First-principles data

HfO2:Sr (Pca2₁, 3.12% cation-site substitution, 1.56% of O sites vacant for charge balance), (001) film at -3% biaxial strain, one quasi-random Hf31SrO63 cell | r2SCAN+rVV10 (remark: not checked against measurements) | unit-cell edge length a 5.086 Å | b-axis lattice parameter 4.872 Å | cell length c 5.172 Å
PH3 adsorbed on an amorphous Si2N2O surface terminated with 1.7 NH2, 3.4 OH and 3.4 NH groups per nm², coverage 0.85 per nm², intact | r2SCAN+rVV10 (remark: one small patch, and a learned potential made the glass; the surface is metastable, as it has a lower form) | deformation energy of the substrate 0.01 eV | adsorbate distortion energy 0.00 eV | interaction energy between the deformed adsorbate and the deformed surface -0.35 eV | ΔE_c,nl on adsorption (nonlocal dispersion term) -0.16 eV | change in zero-point energy upon adsorption 0.05 eV | highest harmonic wavenumber of the adsorbate 2431 1/cm
wurtzite Al0.75Sc0.25N doped with 16.7% Ga on the cation sites, (0001) film at -1% biaxial strain, one quasi-random Al28Sc12Ga8N48 cell | DFT (LDA) (remark: not checked against measurements) | open-circuit LA velocity along c, v_L^D 8.81 km s⁻¹
NH3 adsorbed on amorphous Si3N4 with 4.3 F and 4.3 NH per nm², coverage 0.86 per nm², intact | CCSD(T)-corrected RPA+rSE//r2SCAN+rVV10 (remark: not checked against measurements; one small patch, and a learned potential made the glass; the surface is metastable, as it has a lower form) | ΔE_ads (negative means binding) -0.75 eV
α-Al2O3 [R-3c], interstitial N, charge +1, spin 1, about C1 symmetry, nucleus: O with 4 Al at 1.89 to 1.99 Å, 2.47 Å from the atom with the most spin | hybrid DFT (HSE06) (remark: a lower, rearranged state exists; the ground state is unsure) | ¹⁷O Fermi contact term -10.2 MHz | ¹⁷O dipolar hyperfine coupling T (A∥ = a_iso + 2T) -3.36 MHz | ¹⁷O C_Q 2.55 MHz | quadrupolar asymmetry parameter η_Q 0.35 | net spin within the atom's Voronoi cell 0.037 electrons | s-projected spin magnetization within the atom's PAW sphere 0.003 electrons
amorphous SiO2 with 4.1 OH per nm², dichlorobis(cyclopentadienyl)hafnium adsorbed on a full inhibitor layer of (dimethylamino)trimethylsilane (bound by SiMe3(NMe2) + H* → SiC3H9* + C2H7N; 2.8 per nm²), less one molecule per cell,, 1.45 nm² cell | optB88-vdW//r2SCAN+rVV10 (remark: not checked against measurements; one patch of a glass that a learned potential made; the slab has a lower form) | molecular adsorption energy, E(surface + molecule) − E(surface) − E(molecule) -1.11 eV
gaseous SnMe3(CH2Ph), name: (benzyl)trimethyltin | r2SCAN-D4//ωB97X-D3(BJ) (remark: not checked against measurements; the ion is at best metastable) | AEA -0.12 eV | anion VDE 0.88 eV
loss of one H atom from adsorbed CH2CH2CCCHCHC to the Ir(211) surface, leaving CHCH2CCCHCHC* and H* | optB88-vdW//rev-vdW-DF2 (remark: not checked against measurements) | reaction energy relative to isolated adsorbed species, without coadsorbate interactions -0.19 eV
hafnium silicate [No. 141], nitrogen at the oxygen position (N_O), charge +3, spin 1, about C1 symmetry, nucleus: O with 1 Si at 1.63 Å and 2 Hf at 2.15 to 2.22 Å, 2.92 Å from the atom with the most spin | PBEsol on HSE06 geometries (remark: this charge is never the stable one; a lower, rearranged state exists) | ¹⁷O Fermi contact term -2.07 MHz | ¹⁷O dipolar hyperfine coupling T (A∥ = a_iso + 2T) -1.76 MHz | ¹⁷O C_Q -2.28 MHz | net spin within the atom's Voronoi cell 0.020 electrons
180° wall between polar domains on the (10-10) plane of wurtzite MgS, the zigzag inversion boundary IDB*, at +3% biaxial strain across the polar axis | DFT (r2SCAN) (remark: not checked against measurements) | γ_DW 62.1 mJ/m² | ΔE‡ for a one-step displacement of the whole domain wall, per wall area 124.1 mJ/m² | ΔP between the adjacent domains 95.0 μC/cm2
diamond cubic silicon, boron–indium complex (B_Si–In_Si), charge 0, C3v symmetry, local vibrational mode: the only one, 2-fold degenerate | DFT (r2SCAN) (remark: the structure may be metastable in r2SCAN; the ground state's spin is unsure) | proportion of the vibrational mode's kinetic energy localised on the boron of the defect 0.79 | mode KE fraction on one Si (2.03 Å from defect B) 0.07 | higher of the kinetic energy distribution (KED) fractions for the 2 silicon atoms 2.04 Å from the defect's boron 0.07 | mode KE fraction on one Si at 2.04 Å from defect B (lower of 2 values) 0.06
ZrB2 [P6/mmm], W on Zr's site | DFT (r2SCAN) | net Bader charge of tungsten 0.97 e | W site moment, m(W) 0.0 μB | V_rel -6.1 Å^3 | closest W-B contact 2.52 Å | closest W-Zr contact 3.15 Å